First-principles data

[r2SCAN+D3(BJ)] ordered GaTe0.5Se0.5 in #8, atomically thin sheet, layer count 1 (remark: doubtful): ionisation energy = 5.59 eV